{"formula": "Cs2NaLiGe2F12", "sg": "C2", "xc": "optB88-vdW", "remark": "doubtful: it includes the strain energy of another functional's geometry", "energy of mixing from CsLiGeF6 and CsNaGeF6 in the P312 structure [meV/atom]": 2.163}